DFT results

Q: What does RPBE on rescaled r2SCAN geometries give for one additional He atom incorporated in an amorphous Ru50Ta50 matrix (mean over cells, most stable site half filled in equilibrium with ideal He gas) (remark: not checked against measurements; a site's energy may be too low, if the glass itself settled; a learned potential made the glass)?
A: The log10 of the gas pressure in bar at 25 °C is 53.9, the log10 of the gas pressure in bar at 100 °C is 44.3 and the log10 of the gas pressure in bar at 400 °C is 27.3.

Q: What does DFT-HSE06 give for an O interstitial in stibnite antimony trisulfide (Pnma, No. 62)?
A: The r_min(O–S), charge state q = +4 is 1.49 Å, the r_min(O–S), charge state q = 0 is 1.60 Å and the r_min(O–Sb), charge state q = -2 is 2.07 Å.